Computed values

the gas-phase dissociation HiPr-amd → (CH3)2CHNHC(CH3)NC(CH3)2 + H (parent molecule: N,N'-diisopropylacetamidine) was studied in r2SCAN-D4//ωB97X-D3(BJ) (remark: not checked against measurements), where its bond dissociation energy at 0 K equals 3.41 eV.

oxygen vacancy in amorphous mixed In–Ga oxide, metal ratio In:Ga = 1:5 (180-atom model no. 5, E_F = E_CBM, chemical potential from ½O2) was studied in DD-PBE0 (remark: a learned potential made the glass; not checked against measurements), where its lowest formation energy plus long-range migration barrier (charge +2) equals 5.57 eV.

Within HSE06-D3(BJ)//r2SCAN+rVV10, the etch step (*Ge)2SiCl2 → the surface without it + SiCl2(g) (SiCl2 leaving; once the site has reacted with 1 Cl2; Ge in place of two of the site's Si neighbours) on Si(100) 2×1 with both atoms of every dimer bearing one Cl (1.18 nm² slab cell) (remark: r2SCAN+rVV10 missed its lab check on barriers; a lower path may exist; includes the strain of a crowded layer) is found to have an activation barrier of 1.17 eV, a reverse barrier (from the adsorbed products) of 0.14 eV and an overall barrier (largest rise from any state to a later one, desorption included) of 1.46 eV.

A Hf atom (bonded to 6 O at 2.04 to 2.31 Å; 2.7 Å into the monoclinic HfO2(010) from the electrode's outer plane) in a stack of Mo(110)–monoclinic HfO2(010)–Mo(110) junction with O added at an areal density of 5.6 nm⁻² was studied in r2SCAN ΔSCF (remark: atoms' shifts narrowly missed their lab check; one small model of the interface; a final state screened by an electron from the metal, up to 1 eV under the poorly screened one; the oxide's binding energies are probably too high), where its difference of the Hf 4f binding energy from that of gaseous HfF4 (the solid's counted from the Fermi level, and the gas's from the vacuum level) equals -9.06 eV.

the gas-phase dissociative ionization e⁻ + HfCl(NH2)3 → HfCl(NH2)2 + NH2⁺ + 2 e⁻ was studied in r2SCAN-D4//ωB97X-D3(BJ) (remark: not checked against measurements), where its thermochemical threshold energy at 0 K equals 15.50 eV.

Within r2SCAN with semicore states, an O atom (bonded to 2 In, 1 Ga and 1 Zn at 1.93 to 2.26 Å) in low-density a-InGaZnO4 model with ρ = 4.75 g·cm⁻³ (pristine, quenched model 7) (remark: such values missed their lab check; a learned potential made the glass) is found to have a quadrupole coupling C_Q of ¹⁷O of 2.29 MHz.

CCCC* dissociation into CCC* and C* on the Al/Co-terminated CoAl(110) surface was studied in RPBE//rev-vdW-DF2, where its activation barrier from the adsorbed reactant equals 1.67 eV.

Within B3LYP-D4/C-PCM with no outer waters, the monocation [Pb(HO2)(H2O)4]⁺ in water solution (roughly square pyramidal, singlet, ligand bound by 1 O, protonated at O; ligand, in any protonation state: peroxide) is found to have a O-H bond length of the most positive H of 0.971 Å, a zero-point energy of 292.3 kJ/mol and a coordination number of Pb of 5.

Within r2SCAN ΔSCF, N on O's site next to a vacancy of In in bixbyite In2O3 in Ia-3 (charge +2, on the In site with 6 O at 2.13 to 2.23 Å, atom: O with 1 N at 1.26 Å and 1 In at 2.39 Å, 1.3 Å from the defect) (remark: such values missed their lab check) is found to have an initial-state part of the O 1s shift (relative to the perfect crystal) of 3.57 eV.

Within HSE06 on r2SCAN+rVV10 geometries, a vacuum-separated Hf0.5Zr0.5O2 (010) slab containing 2 cation planes and constructed from the antipolar orthorhombic structure (space group Pbca) (hkl relative to a 10.0 Å × 5.2 Å × 5.1 Å cell, alternating Hf and Zr cation planes, unpassivated) (remark: not checked against measurements; the film left that phase as it relaxed, and what it became depends on the search; the k-mesh can miss a band edge) is found to have an ionisation energy (face with the higher vacuum level) of 9.01 eV, an ionisation energy (face with the lower vacuum level) of 8.98 eV, an electron affinity (face with the higher vacuum level) of 3.68 eV, an electron affinity (face with the lower vacuum level) of 3.64 eV and a calculated band gap (counting any surface states) of 5.33 eV.

Zn_Si in Si2N2O in Cmc2_1 (charge 0, spin 1, about C1 symmetry, nucleus: Si with 1 O at 1.62 Å and 3 N at 1.71 to 1.74 Å, 1.74 Å from the atom with the most spin, mean of 2 alike) was studied in HSE06, where its net spin on the atom (in its Voronoi cell) equals 0.001 electrons, its net s spin on the atom (in its PAW sphere) equals -0.003 electrons, its net p spin on the atom (in its PAW sphere) equals -0.007 electrons and its net d spin on the atom (in its PAW sphere) equals 0.004 electrons.

Within r2SCAN+rVV10, Al_5 cluster on the clean α-Al2O3(0001) surface (unreacted with the surface) (remark: this method missed its lab check; the flat form isn't level) is found to have an energy of the heaped or upright form less the flat-lying form of -0.08 eV.

Within r2SCAN+rVV10, the reaction aniline → C6H6N* + H* (by C-H scission) on clean C54-TiSi2(001) surface (in-plane cell area 1.57 nm²) (remark: the slab has a lower form) is found to have a C-H distance at the transition state (a bond that the reaction breaks) of 1.54 Å and a lower bound on the transition state's imaginary frequency of 1243 cm-1.

Within rev-vdW-DF2, the band of the rock of CH3 bonded to N (the 3rd highest in wavenumber of 3 such; 4 modes per cell) at the reacting site after the step N-H* + SiMe2(NMe2)2 → N-SiMe(NMe2)2* + CH4 on β-Si3N4(0001) surface terminated with 6.0 NH2 and 6.0 NH per nm² (1.5 nm² per periodic cell) (remark: such values missed their lab check in r2SCAN+rVV10; the product may have lower forms) is found to have a harmonic wavenumber (intensity-weighted mean) of 1062 cm-1.

Within RPBE//rev-vdW-DF2, Zn(C2H5)* + MoO2F2* → Zn(C2H5)F* + MoO2F* on Mo(110) (remark: only an estimate, as no saddle converged; the top lies below the separated reactants or products) is found to have an activation barrier from the separately adsorbed reactants of 0.65 eV.

Within r2SCAN with semicore states, a Ga atom (bonded to 4 O at 1.80 to 1.88 Å) in amorphous 4:2:3 indium-gallium-zinc oxide (pristine, quenched model 3) (remark: such values missed their lab check; a learned potential made the glass; the sign means little, as η is near 1) is found to have a quadrupole coupling C_Q of ⁷¹Ga of -16.9 MHz.

Within ωB97M-V//ωB97X-D3(BJ), the gas-phase dissociation SeOF3⁺ → SeF3⁺ + O (remark: not checked against measurements) is found to have a dissociation energy at 0 K of 1.05 eV.

Within ωB97M-V/SMD//B3LYP-D4, the aqueous cleavage of the Ge-H bond of GeH(GeH3)2-H (a cluster model of germanium) by water (helped by ethylenediamine) (with 3 extra explicit water molecules and 1 M etchant, via an associative route) (remark: this method missed its lab check; no saddle was found, so a constrained structure stands in for it) is found to have an electronic energy of the second transition state relative to the separated reactants (Ge-H breaks) of 106.1 kJ/mol.

Within ωB97M-V//ωB97X-D3(BJ), the gas-phase dissociation TaF5(NCMe) → TaF4(NCMe) + F (NCMe: acetonitrile) (remark: not checked against measurements) is found to have a bond dissociation energy at 0 K of 6.20 eV.

SiMe2(NMe2)2 adsorbed on bare Ir(111) (not dissociated, surface concentration 0.98E14 cm-2) was studied in r2SCAN+rVV10, where its shortest bond from adsorbate N to surface Ir equals 2.27 Å, its largest change in Si-N bond length on adsorption equals 0.085 Å, its largest change in C-N bond length on adsorption equals 0.045 Å and its largest change in Si-C bond length on adsorption equals -0.018 Å.

Within r2SCAN+rVV10, a C atom (in C2H5Zn; bonded to 3 H and C) of the adsorbed product of the step O-H* + ZnEt2 → O-ZnEt* + C2H6 on surface-hydroxylated anatase TiO2(001) (4.7 OH_t/nm²) (areal coverage of 0.78 per square nanometer) (remark: the real surface's full reconstruction is left out; the product may have lower forms) is found to have a bond length C-H of 1.09 Å, a bond length C-C of 1.53 Å and a height above the adsorbate-free surface's top heavy atom of 3.0 Å.

Within PBEsol on r2SCAN+rVV10 geometries, a ferroelectric o-phase (Pca21) Hf0.5Zr0.5O2 (001) layer between two grounded O-terminated RuO2 (100) contacts (8 cation planes thick, ordered alloy, rutile RuO2 strained to fit the film, abrupt single-domain model, polarization counted from cubic fluorite) (remark: not checked against measurements; sensitive to spin; the film became distorted at an interface) is found to have an out-of-plane electric field in the film (negative if it opposes the polarization) of -8.2 MV/cm.

Within ωB97X-D3(BJ), the gas-phase ligand exchange Al(CH3CH(CH3)O)(CH3)2 + BH3 → AlH(CH3)2 + BH2OCH(CH3)2 is found to have a reaction entropy at 298 K and 1 bar of 8.7 J/(mol K) and a zero-point contribution to the reaction enthalpy of 4.2 kJ/mol.

Within r2SCAN + a Boltzmann size-effect model, CaPd5 in P6/mmm ((0001) top surface, current along [11-20], single crystal with fully diffuse surfaces) (remark: not checked against measurements; its bulk resistivity comes from a calculation that missed its lab check) is found to have a square-wire resistivity at 295 K (5 nm wide) of 43.0 μΩ cm, a square-wire resistivity at 295 K (10 nm wide) of 32.4 μΩ cm and a square-wire resistivity at 295 K (20 nm wide) of 26.9 μΩ cm.

Sc-for-Hf substitution at the (010)-plane 180° ferroelectric domain wall in o-phase (Pca2_1) Hf0.5Zr0.5O2 (tetragonal distortion in antiphase across a Pbca-like boundary, polar layers not offset, cation planes alternating along the c axis, net charge -1, defect at nonpolar parent coordinates (0, 0, 0), 53 Å² of boundary per defect, boundary motion with O traversing the cation plane) was studied in LDA on r2SCAN+rVV10 geometries (remark: not checked against measurements; uncorrected for its images' field, which can attract the wall), where its barrier for the wall to step through the defect (easier direction) equals 0.816 eV, its barrier for the wall to step through the defect (harder direction) equals 0.825 eV, its highest overall climb for the wall to pass the defect (easier direction) equals 0.816 eV and its highest overall climb for the wall to pass the defect (harder direction) equals 0.825 eV.

A Ta atom (bonded to 5 F, and to Cu of the surface) of intact adsorbed TaF5 on uncovered (111) face of copper (areal coverage of 1.14 per square nanometer) was studied in r2SCAN+rVV10, where its shortest bond length Ta-F equals 1.84 Å, its longest bond length Ta-F equals 1.91 Å, its bond length Ta-Cu (to the surface) equals 2.95 Å and its height above the adsorbate-free surface's top heavy atom equals 2.8 Å.

adsorbed Al(CH3)2Cl on Al-terminated RuAl(100) was studied in r2SCAN+rVV10//rev-vdW-DF2 (remark: the same calculation in rev-vdW-DF2 missed its lab check), where its adsorption energy (negative if bound) equals -1.95 eV and its formation energy (against Al(s), CH4(g), HCl(g) and H2(g)) equals -1.73 eV.

The etch step *HfBr2 + HBr(g) → *HfBr2-Br + H (on 1 O) (HBr splitting its H-Br bond; once the site has reacted with 2 HBr) on clean a-HfO2 (1.19 nm² slab cell) was studied in r2SCAN+rVV10 (remark: one patch of a glass that a learned potential made), where its zero-point correction to the activation barrier (from an intermediate) equals -0.06 eV, its zero-point correction to the transition-state energy (relative to the separated reactants) equals 0.10 eV and its zero-point correction to the adsorption energy before reaction equals 0.05 eV.

the gas-phase dissociative electron attachment e⁻ + NbEtCl4 → NbCl4 + C2H5⁻ was studied in PBE0-D3(BJ)//ωB97X-D3(BJ) (remark: not checked against measurements), where its thermochemical threshold energy at 0 K equals 1.89 eV.

the reaction cyclo[CCHCHCHCH]* → CHCHCHCHC* on Ni/Si-terminated NiSi(010) (axes b < a < c) was studied in harmonic transition-state theory on RPBE//rev-vdW-DF2 (remark: the surface itself rearranges), where its log10 of the backward rate constant in s⁻¹ (300 °C) equals -2.2.

Within rev-vdW-DF2//r2SCAN+rVV10, the reaction H* + H* → H2(g) (recombinative desorption) at two neighbouring top atoms (Ga-H and Ga-H) on H-covered GaN(0001), strained by −1.5% in its plane (H coverage of 3/4 monolayer, surface supercell of 1.02 nm²) (remark: r2SCAN+rVV10 missed its lab check on barriers) is found to have an activation barrier of 2.44 eV and a reverse barrier (from the adsorbed products) of 0.37 eV.

Within r2SCAN+rVV10, the etch step (*O)3SiF + ClF3(g) → (*O)2SiF2 + *OClF2 (ClF3 breaking the Si-O back bond) on amorphous SiO2 with 4.1 OH per nm² (at the Si that starts bonded to F at 1.59, O at 1.60, O at 1.61 and O at 1.63 Å, whose 1.63 Å bond breaks, 1.45 nm² cell) (remark: one patch of a glass that a learned potential made; one site of one small amorphous model; the reference surface relaxed to a lower form; the surface is metastable, as it has a lower form; charges from the smooth valence density) is found to have a total Bader charge of the atoms that came from the gas (with the products adsorbed) of -0.53 e.